Calculated properties

## dehydrated amorphous SiO2 with 1.4 free OH groups per nm² and strained, exposed Si atoms, reaction SiHCl3 → SiCl3* + H*, 1.45 nm² periodic slab model
HSE06-D3(BJ)//r²SCAN+rVV10 results
remark: r2SCAN+rVV10 missed its lab check on barriers; one patch of a glass that a learned potential made; the slab has a lower form
ETS − EIS, with the adsorbed state as initial state (IS): 0.74 eV
transition-state energy relative to the separated reactants: 0.02 eV